## orthorhombic ReAl6 (Cmcm), Re excess of 0.2 at.%
PBEsol + transition-state theory with r2SCAN vibrations results
remark: the same calculation in r2SCAN missed its lab check on diffusion in compounds; a lower path may exist
activation energy for net-transport (non-tracer) diffusion of whole formula units along the b axis at 300 °C: 2.47 eV
log10 of the mass-transport (not tracer) diffusion coefficient of whole formula units in cm²/s at 100 °C along the b axis: -34.9
log10 of the mass-transport (not tracer) diffusion coefficient of whole formula units in cm²/s at 300 °C along the b axis: -23.3
log10 of the mass-transport (not tracer) diffusion coefficient of whole formula units in cm²/s at 400 °C along the b axis: -20.0